Compound	Case	Theory	Remark	Result
clean β-Si<sub>3</sub>N<sub>4</sub>(0001) surface	Co atom (bonded to 4 C and Co) of intact adsorbed dicobalt hexacarbonyl tert-butylacetylene, coverage = 0.67/nm2	r²SCAN+rVV10	the surface is metastable, as it has a lower form; partly dissociated, with a bond stretched by over 18%; at best metastable, as a reacted form is lower; a bond of the surface opens	shortest bond length Co-C 1.71 Å; longest bond length Co-C 2.02 Å; bond length Co-Co 2.60 Å; height above the adsorbate-free surface's top heavy atom 1.4 Å
hydroxylated m-ZrO<sub>2</sub>(-111) at a bridging OH coverage of 4.5 nm⁻²	Co atom (bonded to 7 C) of intact adsorbed CoCp(CO)2, coverage = 0.75/nm2	r²SCAN+rVV10	-	shortest bond length Co-C 1.70 Å; longest bond length Co-C 2.09 Å; height above the adsorbate-free surface's top heavy atom 2.3 Å